| compound | space group | functional | formation energy [eV per atom] |
|---|---|---|---|
| Nb5Al2C3 | R-3m | DFT (r2SCAN) | -0.62 |
| NaPdZn intermetallic | P4/nmm | DFT (r2SCAN) | -0.39 |